Computed values

When the orthorhombic Cd$_2$Sn$_3$Sr$_3$ (010) surface (space group Cmcm, No. 63) is calculated with RPBE, the adsorption energy of H by RPBE is 0.12 eV. We ran RPBE on the tetragonal Hf$_7$Zn$_6$ (001) surface (space group I4/mmm, No. 139) and found that its adsorption energy of H by RPBE is -0.63 eV. When the (112) surface of Mg3CuGa3 (space group Imm2) is calculated with RPBE, the adsorption energy of H by RPBE is -0.05 eV. When the (116) surface of MnNi2 (space group I41/amd) is calculated with RPBE, the adsorption energy of H by RPBE is -0.48 eV, the adsorption energy of N by RPBE is -0.52 eV and the adsorption energy of H less that of N by RPBE is 0.04 eV. We ran RPBE on the hexagonal Sc$_6$Te$_2$Zn (10-10) surface (space group P-62m, No. 189) and found that its adsorption energy of H by RPBE is -1.06 eV. We ran RPBE on the L21 Co$_2$MnSb (110) surface and found that its adsorption energy of H by RPBE is -0.72 eV, its adsorption energy of S by RPBE is -2.132 eV and its adsorption energy of H less that of S by RPBE is 1.41 eV. When the orthorhombic Ba$_3$LiO$_9$Ru$_2$ (001) surface (space group Cmcm, No. 63) is calculated with RPBE, the adsorption energy of H by RPBE is -1.24 eV, the adsorption energy of CH3 by RPBE is 0.05 eV and the adsorption energy of H less that of CH3 by RPBE is -1.29 eV. When the B27 titanium monosilicide (110) surface (slab: large) is calculated with RPBE, the adsorption energy of H by RPBE is -0.15 eV.